formula & system & functional & remark & initial-state ΔBE(Ga 1s) vs. the Ga mean in the defect-free film [eV] & change in the atom's initial-state Ga 1s binding energy on introducing the defect [eV] \\
\hline
a-InGaZnO$_4$ & Ga atom (with a share of the trapped electrons; neighbours O at 1.85, 1.88 and 1.90 Å; nearest metal In at 2.62 Å; 1.63 Å from the defect) at an O vacancy (charge 0; the missing O was bonded to 1 In, 1 Ga and 1 Zn; nearest metals In at 1.6 Å, Ga at 1.6 Å, Zn at 2.7 Å, Zn at 3.1 Å and Ga at 3.4 Å) & r2SCAN & not checked against measurements; a learned potential made the glass; with the core hole its sign may differ & -0.27 & -0.06 \\